Computed values

V2Pd intermetallic [Fmmm]
functional: PBEsol
magnetic moment: 0.00 μB/atom

InOI [Pmmn]
functional: HSE06
calculated band gap: 1.97 eV

SrCuSi (strontium copper silicide) [P63/mmc]
functional: r2SCAN
average volume per atom: 22.6 Å³ per atom

ScRh2Ge2 (scandium rhodium germanide) [I4/mmm]
functional: r2SCAN
enthalpy of formation: -0.81 eV atom⁻¹